Simulation summary

Cd₃HgSn₄S₄ (Cm, No. 8), +2% uniaxial deformation along [001]
functional: PBEsol
longest distance from Cd to its first shell of neighbours: 3.479 Å
mean transverse strain: -0.687 %

Sr2CdAsSb (Cmc21)
functional: HSE06
longest distance from Cd to its first shell of neighbours: 3.016 Å

Cd₂Sn₂P₃Sb (C2, No. 5), ε_biax = +4.5% in the (010) plane
functional: r2SCAN
longest distance from Cd to its first shell of neighbours: 2.829 Å
strain normal to the (010) plane: -5.225 %

Zn₂CdHgS₃Se (Pm, No. 6), ε_biax = -1.2% in the (001) plane
functional: HSE06
longest distance from Cd to its first shell of neighbours: 2.564 Å
strain normal to the (001) plane: 1.137 %

Sr₄ZnCdBi₄ (Cm, No. 8), ε_biax = +1.2% in the (001) plane
functional: r2SCAN
longest distance from Cd to its first shell of neighbours: 3.111 Å
strain normal to the (001) plane: -1.599 %

Mg3CdO4 (Cmmm)
functional: r2SCAN
longest distance from Cd to its first shell of neighbours: 2.282 Å

CdHg₄Se₃Te₂ (Imm2, No. 44), ε_biax = -0.8% in the (001) plane
functional: r2SCAN
longest distance from Cd to its first shell of neighbours: 2.813 Å
strain normal to the (001) plane: 1.181 %

CdSn₂I₆ (C2/m, No. 12), +0.5% uniaxial deformation along [100]
functional: r2SCAN+rVV10
longest distance from Cd to its first shell of neighbours: 3.033 Å
mean transverse strain: -0.127 %

Cd₂Hg₂ZnSe₅ (Cm, No. 8), ε_biax = -0.75% in the (001) plane
functional: r2SCAN
longest distance from Cd to its first shell of neighbours: 2.654 Å
strain normal to the (001) plane: 0.921 %

CdBe₄S₂Se₃ (Imm2, No. 44)
functional: r2SCAN
longest distance from Cd to its first shell of neighbours: 2.602 Å

Sr₂CdO₃ (Imm2, No. 44), ε_biax = +0.8% in the (001) plane
functional: PBEsol
longest distance from Cd to its first shell of neighbours: 2.525 Å
strain normal to the (001) plane: -0.599 %